DFT results

- U₃Si (I4/mcm, No. 140): r²SCAN bare conduction-electron plasma energy Ep 3.41 eV, unscreened plasma energy (minimum over polarisation directions) 3.20 eV, energy of the lowest plasmon mode 15.79 eV, −ε′/ε″ (633 nm) 0.26, solar absorptance of an opaque sample 31 %, fraction of daylight transmitted by a 10-nm-thick film 13 %
- MnFe₁₅ (Pm-3m, No. 221): r²SCAN bare conduction-electron plasma energy Ep 4.13 eV, energy of the lowest plasmon mode 8.98 eV, −ε′/ε″ (633 nm) 0.31, solar absorptance of an opaque sample 37 %, fraction of daylight transmitted by a 10-nm-thick film 24 %, mean interband ε″ (800–2500 nm) 44
- Hf3Bi (Cmcm): r²SCAN bare conduction-electron plasma energy Ep 3.23 eV, unscreened plasma energy (minimum over polarisation directions) 3.07 eV, energy of the lowest plasmon mode 17.08 eV, solar absorptance of an opaque sample 46 %, fraction of daylight transmitted by a 10-nm-thick film 23 %, width of the hyperbolic region 0.00 eV
- Y₂Cu₃Ga₆ (P-62m, No. 189): r²SCAN bare conduction-electron plasma energy Ep 4.12 eV, unscreened plasma energy (minimum over polarisation directions) 3.38 eV, energy of the lowest plasmon mode 14.20 eV, solar absorptance of an opaque sample 41 %, fraction of daylight transmitted by a 10-nm-thick film 23 %, width of the hyperbolic region 0.00 eV
- MgPd₅Ag₄ (P4/mmm, No. 123): r²SCAN bare conduction-electron plasma energy Ep 5.89 eV, unscreened plasma energy (minimum over polarisation directions) 5.58 eV, −ε′/ε″ (633 nm) 0.43, solar absorptance of an opaque sample 37 %, fraction of daylight transmitted by a 10-nm-thick film 29 %, width of the hyperbolic region 0.00 eV
- Mg2Ag2Ga (C2/m): r²SCAN bare conduction-electron plasma energy Ep 5.89 eV, unscreened plasma energy (minimum over polarisation directions) 5.21 eV, energy of the lowest plasmon mode 10.74 eV, −ε′/ε″ (633 nm) 0.63, solar absorptance of an opaque sample 25 %, fraction of daylight transmitted by a 10-nm-thick film 18 %
- HfNbC (Pmn2₁, No. 31): r²SCAN bare conduction-electron plasma energy Ep 3.61 eV, unscreened plasma energy (minimum over polarisation directions) 2.62 eV, energy of the lowest plasmon mode 19.08 eV, solar absorptance of an opaque sample 49 %, fraction of daylight transmitted by a 10-nm-thick film 29 %, width of the hyperbolic region 0.00 eV
- MgNiZn (Imma, No. 74): r²SCAN bare conduction-electron plasma energy Ep 5.37 eV, unscreened plasma energy (minimum over polarisation directions) 3.85 eV, energy of the lowest plasmon mode 12.58 eV, −ε′/ε″ (633 nm) 0.13, solar absorptance of an opaque sample 36 %, fraction of daylight transmitted by a 10-nm-thick film 29 %
- SrCaAgSi3 (Fmmm): r²SCAN bare conduction-electron plasma energy Ep 1.69 eV, unscreened plasma energy (minimum over polarisation directions) 1.36 eV, energy of the lowest plasmon mode 13.18 eV, solar absorptance of an opaque sample 59 %, fraction of daylight transmitted by a 10-nm-thick film 29 %, width of the hyperbolic region 0.00 eV
- Zr₄O (Pm-3m, No. 221): r²SCAN bare conduction-electron plasma energy Ep 4.75 eV, energy of the lowest plasmon mode 8.89 eV, −ε′/ε″ (633 nm) 0.13, solar absorptance of an opaque sample 38 %, fraction of daylight transmitted by a 10-nm-thick film 17 %, mean interband ε″ (800–2500 nm) 37
- NpMn₂ (Fd-3m, No. 227): r²SCAN bare conduction-electron plasma energy Ep 2.87 eV, energy of the lowest plasmon mode 10.18 eV, −ε′/ε″ (633 nm) 0.54, solar absorptance of an opaque sample 36 %, fraction of daylight transmitted by a 10-nm-thick film 20 %, mean interband ε″ (800–2500 nm) 51
- BaRhAl₄Si₂ (P4/mmm, No. 123): r²SCAN bare conduction-electron plasma energy Ep 3.53 eV, unscreened plasma energy (minimum over polarisation directions) 3.12 eV, energy of the lowest plasmon mode 14.65 eV, solar absorptance of an opaque sample 46 %, fraction of daylight transmitted by a 10-nm-thick film 22 %, width of the hyperbolic region 0.00 eV